Simulation summary

[DFT-PBEsol] CGaTi₃ [Cmcm, orthorhombic]: density = 5.44 g/cm³, energy above competing phases = -43 meV/atom, states at Fermi level = 0.69 per eV per atom
[DFT-r2SCAN] AsCNb₂ MAX phase [P6₃/mmc, hexagonal]: density = 7.88 g/cm³, energy above competing phases = -6 meV/atom, cohesive energy = 6.59 eV/atom, states at Fermi level = 0.33 per eV per atom; vs observed: density = 8.025 g/cm³ (theoretical density from lattice parameters)
[DFT-r2SCAN] BRh₃Sc [Pm-3m, cubic]: density = 8.84 g/cm³, cohesive energy = 6.11 eV/atom, states at Fermi level = 0.679 per eV per atom
[DFT-r2SCAN] Co₈Hf₃Nb [R3m, rhombohedral]: density = 11.31 g/cm³, energy above competing phases = 46 meV/atom, cohesive energy = 5.48 eV/atom, states at Fermi level = 0.66 per eV per atom
[optB86b-vdW] InSe₃Y [R3m, rhombohedral]: density = 5.11 g/cm³, energy above competing phases = 31 meV/atom
[r2SCAN+rVV10] Ge₄S₃Te [Pmn2₁, orthorhombic]: density = 4.66 g/cm³, energy above competing phases = 122 meV/atom, cohesive energy = 3.60 eV/atom
[DFT-r2SCAN] Cu₄Sn₂Sr [I4/mcm, tetragonal]: density = 7.43 g/cm³, energy above competing phases = 34 meV/atom, cohesive energy = 3.63 eV/atom, states at Fermi level = 0.29 per eV per atom
[r2SCAN+rVV10] calcium hydroxychloride (Ca(OH)Cl) [P6₃mc, hexagonal]: density = 2.46 g/cm³, energy above competing phases = -65 meV/atom, cohesive energy = 4.58 eV/atom
[r2SCAN+rVV10] Sc3GaO6 [R-3]: density = 4.42 g/cm³, energy above competing phases = 11 meV/atom, cohesive energy = 6.74 eV/atom
[DFT-r2SCAN] NbBe3 [R-3m]: density = 4.74 g/cm³, energy above competing phases = -39 meV/atom, cohesive energy = 4.72 eV/atom, states at Fermi level = 0.29 per eV per atom; vs observed: density = 4.726 g/cm³ (X-ray density)
[DFT-r2SCAN] AsNbNi [Pnma, orthorhombic]: density = 8.87 g/cm³, energy above competing phases = -17 meV/atom, cohesive energy = 5.24 eV/atom, states at Fermi level = 0.15 per eV per atom
[DFT-r2SCAN] CaPd6As [Fm-3m]: density = 9.81 g/cm³, cohesive energy = 4.03 eV/atom, states at Fermi level = 0.565 per eV per atom